Computed values

[r2SCAN+rVV10] monoclinic ordered Cs0.5K1.5TlCl3 (C2/m, No. 12): electron density-of-states effective mass = 1.5 mₑ, effective density of states in the conduction band at room temperature = 4.5e+19 cm^-3, energy difference between the first and second conduction bands = 0.06 eV, mh* = 3.5 mₑ, valence-band density-of-states effective mass = 3.4 mₑ, effective density of states in the valence band at room temperature = 1.6e+20 cm^-3
[r2SCAN+rVV10 shifted to the HSE06 gap] tetragonal Ca8As5Br (I-4, No. 82): calculated offset of the absorption onset above the band gap = 0.19 eV, absorption threshold for vertical transitions at α = 10 μm⁻¹ = 2.53 eV, direct absorption coefficient at 589 nm = 0.00 per μm, ideal solar cell efficiency η (thickness L = 0.5 μm, direct absorption) = 15.2 %
[r2SCAN+rVV10] monoclinic K2Ag2SnSe4 (P2/c, No. 13): Sn 5p electron count per atom (filled states) = 2.1, Se 4p electron count per atom (filled states) = 4.8, selenium 4p band centre (filled states only, valence band top at zero) = -2.13 eV
[r2SCAN] orthorhombic Ti8VSb2 (Immm, No. 71): partial DOS of Ti 3d states at EF per eV and Ti atom = 0.81, partial DOS of V 3d states at EF per eV and V atom = 0.53, partial DOS of Sb 5s states at EF per eV and Sb atom = 0.009, partial DOS of Sb 5p states at EF per eV and Sb atom = 0.081